Simulation summary

Task: estimate the TM result for a sheet of VOBr2 in Immm (1 layer).
Answer: electron affinity 6.12 eV

Task: estimate the r2SCAN+D3(BJ) result for a nanosheet of BiNO4 in Aem2 (2 layers).
Answer: electron affinity 5.15 eV

Q: What does HSE06 give for a CuTe3TiTl(010) slab in P21/m (7.8 Å film)?
A: The electron affinity is 3.98 eV.

Q: What does PBEsol give for a Pb5SSe3Te(100) slab in I4mm (8.7 Å film)?
A: The electron affinity is 3.84 eV.

Task: estimate the PBEsol result for the (100) surface of Y2MnAsO8 in I-4m2 (10.6 Å film).
Answer: electron affinity 5.14 eV

Q: What does r2SCAN give for a Cs4O4Rh(010) slab in C2/m (9.9 Å film)?
A: The electron affinity is 2.81 eV.

Q: What does r2SCAN give for a Pb3SSe2(010) slab in P21/m (8.5 Å film)?
A: The electron affinity is 3.27 eV.

Task: estimate the PBEsol result for a Br3K2Tl(001) slab in Immm (13.9 Å film).
Answer: electron affinity 1.44 eV

Task: estimate the PBEsol result for a nanosheet of HfSe4Te.
Answer: electron affinity 4.53 eV

Task: estimate the HSEsol result for a Mg2Pb3S4Se(11-20) slab in R-3m (8.0 Å film) (remark: doubtful: the cells may differ in a second way, such as a distortion that only some of them made, so their differences needn't come from the stated change).
Answer: electron affinity 3.14 eV

Experiment gives GaAs (F-43m) an electron affinity of 4 eV (single crystal, (100) face, photoemission yield spectroscopy).
Q: What does LDA give for the (100) facet of gallium arsenide (GaAs) in P42/mnm (17.3 Å film)?
A: The electron affinity is 4.34 eV.

Q: What does r2SCAN+D3(BJ) give for a sheet of LiH2N in C2/c (2 layers)?
A: The electron affinity is 1.22 eV.

Task: estimate the HSE06 result for a BaBiLi(100) slab in P4/nmm (10.0 Å film).
Answer: electron affinity 2.28 eV

Task: estimate the r2SCAN result for the (11-20) surface of SrZn2P2 in P-3m1 (8.1 Å film).
Answer: electron affinity 2.40 eV

Q: What does HSE06 give for an AgAlHg2S4(100) slab in I-42m (5.8 Å film)?
A: The electron affinity is 3.93 eV.

Q: What does rVV10 give for a nanosheet of Br2ISc in C2/m (1 layer)?
A: The electron affinity is 4.32 eV.

Q: What does r2SCAN give for the (001) surface of CsAuTeSe2 in C2/c (14.5 Å film)?
A: The electron affinity is 3.20 eV.

Task: estimate the LDA result for a (11-20)-cut slab of IrKS2 (about 11 Å thick (on the ordered crystal's own axes)).
Answer: electron affinity 3.26 eV

Q: What does HISS give for a Cu2SSe2Sn(110) slab in Cmc21 (5.9 Å film)?
A: The electron affinity is 4.48 eV.

Q: What does HSE12 give for a Ge4Se2SnTe3(11-20) slab in R3m (4.1 Å film)?
A: The electron affinity is 3.75 eV.

Task: estimate the r2SCAN result for a Ga2SSeTe(010) slab in Cm (7.8 Å film).
Answer: electron affinity 3.76 eV

Task: estimate the r2SCAN result for the (110) surface of CsH2N in P21/m (9.6 Å film).
Answer: electron affinity 0.62 eV

Task: estimate the r2SCAN result for a Pb3STe3Zn(110) slab in Amm2 (10.3 Å film).
Answer: electron affinity 3.57 eV

Task: estimate the PBEsol result for a BiInTe2(11-20) slab in R3m (6.6 Å film).
Answer: electron affinity 4.03 eV

Q: What does LDA give for a Ga2In3P5(010) slab in Imm2 (10.1 Å film)?
A: The electron affinity is 4.17 eV.

Q: What does r2SCAN give for the (001) surface of BaCu2HfSe4 in I222 (8.5 Å film)?
A: The electron affinity is 3.31 eV.

Task: estimate the HSE06 result for an O3VZn(010) slab in Cmcm (20.3 Å film).
Answer: electron affinity 3.83 eV

Q: What does SCAN give for a N3TaZn2(100) slab in Cmc21 (14.6 Å film)?
A: The electron affinity is 3.14 eV.

Task: estimate the PBEsol result for an alpha-quartz germanium dioxide(10-11) slab in P3121 (10.3 Å film).
Answer: electron affinity 6.78 eV

Task: estimate the rev-vdW-DF2 result for an Ag2SSnTe2(100) slab in Cmc21 (13.2 Å film).
Answer: electron affinity 4.61 eV

Task: estimate the r2SCAN result for a CrF6InSc(100) slab in C2 (5.8 Å film).
Answer: electron affinity 2.50 eV

Task: estimate the r2SCAN result for a S3SnZr(010) slab in Pnma (5.5 Å film).
Answer: electron affinity 4.23 eV